{"formula": "lithium hexahydridoplatinate(IV) (Li2PtH6)", "sg": "Fm-3m", "case": "mobile electrons", "xc": "r²SCAN with spin–orbit coupling", "300 K Seebeck coefficient when doped to 1e+18 carriers per cubic centimeter [uV/K]": -474, "300 K Seebeck coefficient when doped to 1e+19 carriers per cubic centimeter [uV/K]": -279, "300 K Seebeck coefficient when doped to 1e+20 carriers per cubic centimeter [uV/K]": -109, "300 K Seebeck coefficient when doped to 1e+21 carriers per cubic centimeter [uV/K]": -26}
{"formula": "LiSiBO4", "sg": "I-4", "xc": "r²SCAN", "vibrational contribution to the free energy at 50 K [meV/atom]": 109, "vibrational contribution to the free energy at 100 K [meV/atom]": 108, "vibrational contribution to the free energy at 200 K [meV/atom]": 105, "vibrational contribution to the free energy at 298 K [meV/atom]": 96, "vibrational contribution to the free energy at 600 K [meV/atom]": 43, "vibrational contribution to the free energy at 1000 K [meV/atom]": -78}
{"formula": "Ca2NiMnO6", "sg": "P312", "case": "at 600 K", "xc": "r²SCAN+U", "cubic-to-harmonic force ratio in percent at classical thermal displacements": 20, "4ph percentage of the scattering rate of heat-carrying modes": 12, "100 × κC/(κP + κC)": 7}
{"formula": "GeSiO4", "sg": "I-4", "xc": "r²SCAN", "rate of change of band-gap energy with temperature at 300 K [meV/K]": -1.43, "ΔEg(ZPR) [meV]": -844, "Eg(300 K) − Eg(static lattice) [meV]": -1115, "ΔEg (0 K → 300 K) [meV]": -271, "average electronic dielectric constant": 2.40}
{"formula": "alpha-scandium", "xc": "r²SCAN", "max. phonon frequency [cm^-1]": 229, "centroid of the phonon DOS [cm^-1]": 167, "TD derived from the average phonon frequency [K]": 321, "largest gap in the phonon spectrum [cm^-1]": 0, "ZPE [meV/atom]": 31.1, "specific heat at constant volume at 298 K [kJ/(kg K)]": 0.524, "experimental value": "Debye temperature 360 K (calorimetric, low-temperature limit)"}
{"formula": "CsTi2Cl7", "sg": "P21/m", "case": "at 300 K", "xc": "r²SCAN+U+rVV10", "median vg (heat carriers, lowest-κ direction) [km/s]": 1.1, "median lifetime of heat-carrying phonons along the direction of lowest thermal conductivity [ps]": 7.2}
{"formula": "ScAl(BO3)2", "sg": "R-3", "case": "mobile electrons", "xc": "r²SCAN with spin–orbit coupling", "600 K Seebeck coefficient when doped to 1e+18 carriers per cubic centimeter [uV/K]": -838, "600 K Seebeck coefficient when doped to 1e+19 carriers per cubic centimeter [uV/K]": -640, "600 K Seebeck coefficient when doped to 1e+20 carriers per cubic centimeter [uV/K]": -442, "600 K Seebeck coefficient when doped to 1e+21 carriers per cubic centimeter [uV/K]": -246}
{"formula": "CdIn2GeN4", "sg": "I-42m", "xc": "HSE06 with spin–orbit coupling", "undoped Seebeck coefficient at 900 K [uV/K]": -507}